Simulation summary

We ran RPBE ΔSCF on r²SCAN+rVV10 geometries on a C atom (bonded to 3 H and C; one of 2 alike) of intact adsorbed iPrOH on Mo(110)-(2×1) with 0.5 ML of O in threefold hollow sites (surface concentration Γ = 0.89 nm⁻²) (remark: the hole is probably overscreened in this small cell) and found that its C 1s core-electron binding energy (CEBE) from EF on a scale anchored to one measured line is 285.48 eV.
We ran ωB97M-V//r²SCAN+rVV10 on AlEt3 adsorbed on amorphous SiO2 with 4.1 OH per nm² (molecularly adsorbed at 0.69 per nm²) (remark: the same calculation in r2SCAN+rVV10 missed its lab check; one small patch, and a learned potential made the glass; counts from the monomer, though the vapour can be largely dimers; the surface is metastable, as it has a lower form; at best metastable, as a reacted form is lower in r2SCAN+rVV10) and found that its Ead (negative values indicate attraction to the surface) is -1.28 eV.
When RuO4 adsorbed on a full inhibitor layer of butanethiol (bound by BuSH → C4H9S* + ½ H2; 5.6 per nm²), less one molecule per cell, on clean TiN(100) (supercell area of 1.78 nm²) is calculated with r²SCAN+rVV10 (remark: its electronic state is in doubt; the adsorbed precursor is ionized, so this holds only at about one per cell; the reference layer relaxed to a lower form), the closest approach of the molecule's O to any inhibitor H atom is 2.45 Å, the height of the precursor's Ru relative to the undisturbed layer's topmost non-H atom is 0.9 Å and the sum of the Bader net atomic charges over the adsorbed molecule is -0.46 e.
We ran RPBE on rescaled r²SCAN geometries on N trapped at a vacancy of Ru in RuAl in Pm-3m (remark: not checked against measurements) and found that its log10 of the vacancy concentration per host atom required to trap 50% of the N at 100 °C is -5.7, its log10 of the vacancy concentration per host atom required to trap 50% of the N at 400 °C is -3.6 and its log10 of the vacancy concentration per host atom required to trap 50% of the N at 800 °C is -2.6.
We ran PW6B95-D3(BJ)//ωB97X-D3(BJ) on the gas-phase abstraction WO2Cl2 + SiH3 → WO2Cl + SiH3Cl (remark: the same calculation in ωB97M-V missed its lab check on activation energies; the saddle lies below the separated products; strong spin-orbit coupling is left out) and found that its enthalpy of the doublet transition state relative to the separated reactants at 298 K is -21.3 kJ mol⁻¹.
We ran HISS on a vacant In site in InGaZnO₄ in #10 (cation-ordered structure, In site coordinated by 6 O, average distance 2.19 Å, total magnetic moment 2 μB for q = -1 and 1 μB for q = -2) (remark: one charge is never the lowest (negative U); from an extrapolated curve; such barriers missed their lab check, and real ones can be far lower) and found that its hole capture barrier Eb (classical, CCD, initial charge state q = -2) is 0.09 eV.
When an interstitial N atom in baddeleyite-type HfO₂ (M_tot = 0 μ_B at q = +3, M_tot = 1 μ_B at q = +2) is calculated with HSE06 (remark: such energies were too low in their lab check), the vertical transition energy for radiative electron capture, initial charge state +3 is 3.38 eV.
When Li₂ZnSi in #194 (after r2SCAN structural relaxation) is calculated with r2SCAN, the ρλ along the a axis at constant λ is 32.6 ×10⁻¹⁶ Ω m², the ρλ along the c axis at constant λ is 140 ×10⁻¹⁶ Ω m² and the ρλ (constant λ, from direction-averaged σ) is 43.8 ×10⁻¹⁶ Ω m².
When an In atom (neighbours O at 2.09, 2.09, 2.10 and 2.14 Å; nearest metal In at 3.01 Å; 2.12 Å from the defect) at an O vacancy (charge +1; the missing O was bonded to 4 In; nearest metals In at 1.9 Å, In at 2.1 Å, In at 2.1 Å, In at 2.5 Å and Zn at 3.2 Å) in amorphous phase of In-Ga-Zn-O with 5:1:3 cation stoichiometry is calculated with LAK on r²SCAN geometries (remark: not checked against measurements; a learned potential made the glass; the structure isn't a minimum in HSE06; it may ionize in a larger cell; the isotropic part lacks core polarization; this form is never the stable one in HSE06), the ¹¹⁵In isotropic hyperfine coupling constant is 517 MHz, the A_min(¹¹⁵In) (hyperfine principal value of smallest magnitude) is 479 MHz, the ¹¹⁵In hyperfine coupling tensor principal component (intermediate in magnitude) is 481 MHz and the principal ¹¹⁵In hyperfine coupling constant of greatest magnitude is 590 MHz.
When one impact of a neutral 4 eV Xe atom on adsorbate-free Pt(111) (incidence angle 45° from the surface normal, impact parameters 1.17 and 1.94 Å to two top-layer Pt atoms, slab at 0 K, depth measured from the topmost host atom, positive inward) is calculated with r²SCAN molecular dynamics (remark: one trajectory, not a mean), the depth of the incident particle at 1.3 fs is -4.24 Å, the depth of the incident particle at 27.2 fs is -3.79 Å, the depth of the incident particle at 53.6 fs is -3.33 Å, the depth of the incident particle at 80.2 fs is -2.86 Å, the depth of the incident particle at 107.7 fs is -2.42 Å and the depth of the incident particle at 137.3 fs is -2.06 Å.
We ran HSE06 on C substitutional at the S site of freestanding single-layer 1T-PtS₂ (remark: such sites, shapes and spins missed their lab check) and found that its total spin moment, charge state +1 is 1 μ_B, its shortest C–Pt bond length, charge state +1 is 1.96 Å, its atomic charge of C by Bader partitioning, total charge +1 is -0.20 e, its total spin moment, charge state 0 is 0.0 μ_B, its shortest C–Pt bond length, charge state 0 is 2.01 Å and its atomic charge of C by Bader partitioning, total charge 0 is -0.23 e.
We ran rev-vdW-DF2 on the decomposition of surface-bound SiH(CH₃)₂ to surface-bound Si(CH₃)₂ and hydrogen adatom on W(110) and found that its dTS(Si-H), breaking bond is 2.05 Å, its TS imaginary mode frequency with a frozen slab (absolute value) is 601 cm^-1, its net QTAIM charge on the adsorbate in the transition state is -0.40 e and its ZPE(TS) − ZPE(reactant state) is -0.07 eV.
When the elementary step CNH* + * → NH* + C* on Rh(111) is calculated with harmonic transition-state theory on RPBE//rev-vdW-DF2, the base-10 logarithm of the forward reaction rate constant in s⁻¹ at 200 °C is -6.5, the base-10 logarithm of the forward reaction rate constant in s⁻¹ at 300 °C is -3.4, the base-10 logarithm of the forward reaction rate constant in s⁻¹ at 400 °C is -1.1 and the log₁₀(k_−1/s⁻¹), reverse step, per site with θ = 1 for each reacting adsorbate, T = 300 °C is -2.2.
We ran r²SCAN+rVV10 on the removal of one surface atom as Si(g) on bare Si(111), with adatoms and rest atoms (2×2) (cell area 1.53 nm²) (remark: not checked against measurements; an upper bound) and found that its ΔE_removal at the most favorable site found, with any ligands drawn from the surface is 5.23 eV.
We ran LAK on r²SCAN geometries on an O atom (of a hydroxyl; neighbours Ga at 1.94 Å (which has 5 O), In at 2.20 Å (6 O); H at 0.985 Å; 0.99 Å from the defect) at interstitial H (charge -1; as a hydroxyl; nearest metals Ga at 2.5 Å, Ga at 2.6 Å, In at 2.7 Å, In at 2.7 Å and In at 2.8 Å) in amorphous In-Ga-Zn oxide (In:Ga:Zn = 2:1:1) (remark: such values missed their lab check; a learned potential made the glass; metals trap two of the electrons, and in HSE06 such forms are almost never as stable as charge +1; includes a lasting rearrangement of the glass) and found that its nuclear quadrupole coupling constant C_Q of ¹⁷O is -4.86 MHz and its asymmetry parameter η of the electric field gradient tensor is 0.68.
We ran HISS on an As substitutional on O in beta-Ga₂O₃ in #12 (O site type: 4 × Ga at mean 2.01 Å, spin polarization 1 μB at q = +4 and 0 μB at q = +3) (remark: it has rearranged away from the named sites; one charge is never the lowest (negative U); an unsure charge correction; one vibration describes it poorly; the host also self-traps holes; such barriers missed their lab check, and real ones can be far lower) and found that its hole capture barrier Eb (classical, CCD, initial charge state q = +3) is 0.12 eV and its hole capture barrier from Marcus theory (initial charge state +3) is 0.06 eV.